Computed values

* WMo3S3Te5 (P1), P substituting for S (site 3 of 3), 1 in 6: PBE (remark: doubtful: it includes the strain energy of another functional's geometry) substitution energy E<sub>sub</sub> 1.35 eV
* W (Im-3m), Mo substituting for W, 1 in 32: BLYP (remark: doubtful: it includes the strain energy of another functional's geometry) substitution energy E<sub>sub</sub> 0.05 eV